Calculations on Bi4BaTe4 in P-3m1 with r2SCAN+rVV10 yield a crystallographic density Dx of 7.49 g/cc, an E_coh per atom of 3.06 eV per atom and a DOS(EF) of 0.025 per eV per atom.
With PBEsol, we obtain for Zn2Pd2Sr in I4/mmm a formation enthalpy of -0.5 eV per atom.
With HSE06, we obtain for SrTl2O2 in P-3m1 a theoretical minimum direct energy gap of 2.65 eV.
With r2SCAN+rVV10, we obtain for CuBaNaO3 in P2/m a formation enthalpy of -1.7 eV per atom.
With r2SCAN, static, by perturbation theory, we obtain for VLiRb2O4 in Cmc21 a d_powder(ω = 0) of 1.64 pm/V and a static second-harmonic d coefficient for like polarizations in the most favorable direction of 2.70 pm/V.
Calculations on PdK2Br2F2 in Cm with HSE06 yield a theoretical energy gap of 2.7 eV.
Calculations on KGeSiH in P21/m with r²SCAN yield a crystallographic density Dx of 2.81 g/cc and an E_coh per atom of 3.09 eV per atom.
Experimentally, NaH (Fm-3m) has a formation enthalpy of -13.487 kcal/mol (298 K, reaction calorimetry with water). Calculations on NaH in F-43m with r²SCAN yield a formation enthalpy of -0.2 eV per atom.
Calculations on SnInLiTe4 in I-4 with r2SCAN with spin-orbit coupling yield a r2SCAN VBM valley splitting of 0.000 meV.
With r²SCAN, we obtain for NaLi3Zr2N4 in P-3m1 a static dielectric constant of 42.
Calculations on Ti2AgSi2N5 in P-3m1 with r2SCAN+rVV10, for the best-conducting or the mean polarisation yield a lowest plasmon energy ħω_p (highest-conductivity or averaged polarization) of 15.46 eV.
Calculations on AlGeTe3 in P-31m with r2SCAN+D4 yield a formation enthalpy of -0.3 eV per atom.
Calculations on Al2BiS4 in P4/nnc with r2SCAN+rVV10 yield a formation enthalpy of -1.0 eV per atom.
With r²SCAN, we obtain for MnCa2H6 in Fm-3m a highest Γ-point phonon frequency without LO–TO splitting of 1680 cm-1, a wavenumber of the softest optical phonon of 207 cm-1 and a vibrational frequency of hydrogen moving in phase with its own copies of 1157 cm-1.
With r²SCAN, we obtain for Tm2O2Se in P-3m1 (remark: 4f moments left out) a magnetization M of 0.0 μ_B/atom.
With r2SCAN+rVV10, we obtain for BeHgGeSe4 in I-4 a formation enthalpy of -0.5 eV per atom.
With r²SCAN, we obtain for SnZnSr in P63/mmc a magnetization M of 0.0 μ_B/atom.
Calculations on (HF)(NF3) in P21 with BSE on r2SCAN yield a N K-edge linear dichroism of 13.235 Mb and a BSE depth of the lowest-energy N K-edge XAS peak below the CBM of 9.2 eV.
Calculations on Sc2SrSe4 in P2/m with r2SCAN+rVV10 (remark: without LO-TO splitting) yield an ω_max(Γ) of 292 cm-1.
Calculations on KMgAs in P4/nmm with HSE06 yield a theoretical energy gap of 1.9 eV.
With PBE, we obtain for ZnPt2Mn in I4/mmm a V/N of 15 Å³ per atom.
Calculations on Pb3Li13 in R-3m with r²SCAN yield a √⟨v_F²⟩ of 5.17 10⁵ m/s and a plasma frequency anisotropy ωp,mid/ωp,min of 1.3.
With r2SCAN, from the optical spectrum, we obtain for TaW4SiB2 in I4/mcm a Drude plasma frequency of 5.14 eV.
With r2SCAN+rVV10, we obtain for AuLiO2 in C2/m a formation enthalpy of -1.0 eV per atom.